When Ti3In [Pmmn] is calculated with PET-OMat-S (machine-learned potential), the volume is 18.2 Å³ per atom. We ran GGA-PBEsol on MgMnPt2 [Pmmm] (+2.25% uniaxial strain along [110]) and found that its volume is 14.8 Å³ per atom. When CdSiN2 [I-42d] is calculated with r2SCAN+D3(BJ)-ATM, the volume is 11.7 Å³ per atom. When ordered Mg0.5Hg0.5S [R3m] is calculated with GGA-PBEsol, the volume is 24.0 Å³ per atom. When Eu3Sn2Se2Te3 [R3m] is calculated with MACE-MPA-0 (machine-learned potential), the volume is 32.2 Å³ per atom. When HfAuZn4 [P6/mmm] is calculated with GGA-PBEsol, the volume is 15.5 Å³ per atom. When RbAgSe [P63/mmc] is calculated with GGA-PBEsol, the volume is 28.8 Å³ per atom. We ran r2SCAN+SOC on Sr3Zn [P4/mmm] and found that its volume is 41.9 Å³ per atom. We ran EAM (force field) on Zr2TiAg [P42/mmc] and found that its volume is 20.8 Å³ per atom. We ran LDA on ordered In0.5Ga0.5S0.5Te0.5 [Pm] ((001)-plane biaxial strain: -1%) and found that its volume is 24.9 Å³ per atom. We ran r²SCAN on ordered Zr0.5Ti0.5Si [Amm2] and found that its volume is 16.3 Å³ per atom. When Zr2GeC [R3m] is calculated with r²SCAN, the volume is 16.6 Å³ per atom. We ran r²SCAN on Bi4As2TeSe3 [Cm] and found that its volume is 30.0 Å³ per atom. We ran PET-MAD-S 1.6 (machine-learned potential) on ordered NaMgP0.5As0.5 [P4mm] and found that its volume is 22.0 Å³ per atom. When LuB [P2_1/m] is calculated with r2SCAN+D3(BJ), the volume is 16.2 Å³ per atom. We ran r²SCAN on CaNiZn [Imma] and found that its volume is 17.1 Å³ per atom.